Computed values

## the second intermediate in the aqueous cleavage of the B-O bond of B(OH)2-OSi(OH)3 (a cluster model of borosilicate glass) by OH⁻, 2 further explicit waters, etchant at 1 mol/L, associative path; at this point: adduct
ωB97M-V/SMD//B3LYP-D4 results
B-O Wiberg bond order (bond to the leaving group): 0.75
intrinsic atomic orbital partial charge on the central boron atom: 0.88 e
leaving-oxygen IAO charge: -0.93 e